First-principles data

compound; symmetry; case; method; remark; result; experiment
BaRhIrSn2 (100) surface; I-4m2, no. 119; 4.4-Å-thick slab; r²SCAN+SOC; -; E_vac − E_F 3.8 eV; -
SrCaAuAg (110) surface; F-43m, no. 216; 10.5-Å-thick slab; HISS; doubtful; density of electronic states g(E) within roughly 0.2 eV on either side of the Fermi level 0.659 states/eV per atom; -
ordered Sc0.5Al0.5N (110) surface; P4/nmm, no. 129; 10.8-Å-thick slab; optB88-vdW; -; calculated E_g^dir 0.882 eV; -
CdHg2Te3 (010) surface; Cc, no. 9; 13.8-Å-thick slab; PBEsol+D3; -; EA 4.3 eV; -
Mg2Ni3P; P63/mmc, no. 194; -; BEEF-vdW; -; density of electronic states g(E) within roughly 0.4 eV on either side of the Fermi level 0.507 states/eV per atom; -
Ga3AlSeTe5; Cm, no. 8; As substitutional on Te (AsTe) (site 2 of 5), 1 out of 15; HSE06; doubtful: it includes the strain energy of another functional's geometry; substitutional energy 0.9 eV; -
MgGa2Te4; R-3m, no. 166; neutral antisite Mg on the Te sublattice (MgTe) (4-fold site), 28-atom host supercell, chemical potentials taken from the elemental phases; HSE06+D3(BJ); doubtful: it includes the strain energy of another functional's geometry; ΔE_f 2.6 eV; -
Mg2PdAu8 (110) surface; C2/m, no. 12; 7.8-Å-thick slab; HSE06; doubtful: it includes the strain energy of another functional's geometry; specific surface energy 1.2 J/m2; -
Fe2Pd8Sb (100) surface; C2/m, no. 12; 6.7-Å-thick slab; HSE06; doubtful: it includes the strain energy of another functional's geometry; specific surface energy 1.6 J/m2; -
Y6Sb2As3Te; P-1, no. 2; Mo substitutional on Sb (MoSb), 1 out of 6; PBEsol; -; substitutional energy 6.0 eV; -
2H-tungsten disulfide; -; Ir substitutional on W (IrW), 1 out of 8; HSE06+D3(BJ); -; "calculated maximum gap around the Fermi energy 0.415 eV; calculated energy gap between occupied and unoccupied states 0.000 eV"; undoped WS2 (2H, P63/mmc): band gap = 1.3 eV (indirect)
HfTaS2TeSe; -; sheet; r²SCAN; -; "average nearest-neighbor distance 2.565 Å; distance between the outermost atomic planes 3.824 Å; lattice constant a 7.216 Å; b-axis lattice constant 12.53 Å; mean nearest-neighbour (NN) distance of selenium for a coordination number of 3 2.633 Å; mean nearest-neighbour (NN) distance of tellurium for a coordination number of 3 2.830 Å"; -
PbSnRu2O6; R3, no. 146; neutral Ru vacancy (VRu) (site 1 of 2), 30-atom supercell; PBEsol; -; "density of electronic states g(E) within roughly 0.4 eV on either side of the Fermi level 0.563 states/eV per atom; spin polarisation in the vicinity of the Fermi level -11.42 %; net spin magnetic moment per cell 3.875 μB; maximum spin magnetic moment on a single atom 0.861 μB"; -
K2Rh2SeS3; Cm; -; HSE06; -; cell volume per atom 21 Å³ per atom; -
La4PdAg3; Pmm2, no. 25; neutral Ag vacancy (VAg) (site 1 of 3), 32-atom host supercell, chemical potentials taken from the elemental phases; r²SCAN; -; ΔE_f 0.9 eV; -
Zn2MgCdS3Se; Pm, no. 6; -; HSE06; -; ΔE_mix vs. Pmm2 Zn2Cd2S3Se and Pmm2 Zn2Mg2S3Se 0.155 meV atom⁻¹; -
Cd9SnSe8; Cm; close pair; HSE06; doubtful: it includes the strain energy of another functional's geometry; pair binding energy (negative = bound) -1.867 eV; -
CaI2 (calcium iodide); -; Se substitutional on I (SeI) in a sheet, 1 out of 24; r²SCAN; -; EA 5.9 eV; -
BaZn2Al5; Immm; -; HSE06; doubtful: it includes the strain energy of another functional's geometry; ΔE_f -0.2 eV atom⁻¹; -
CaNiAl (010) surface; Pbcm, no. 57; 7.5-Å-thick slab; vdW-DF2; -; E_vac − E_F 3.4 eV; -
Mg2Fe3P; R-3m, no. 166; neutral Fe vacancy (VFe), 24-atom host supercell, chemical potentials taken from the elemental phases; LDA; "not the ground state; doubtful: it includes the strain energy of another functional's geometry"; ΔE_f 1.4 eV; -
SrCa2TeO6; R-3, no. 148; neutral antisite Sr on the Ca sublattice (SrCa), 40-atom host supercell, chemical potentials taken from the elemental phases; LDA; doubtful: it includes the strain energy of another functional's geometry; ΔE_f 0.1 eV; -
Sr2Pt4GaAl3; P-4m2; -; r²SCAN; -; density of electronic states g(E) within roughly 0.4 eV on either side of the Fermi level 0.441 states/eV per atom; -
Pd6AgZn2; Fmmm, no. 69; -; PET-OMAD-S (machine-learned potential); -; ΔE_f -0.3 eV atom⁻¹; -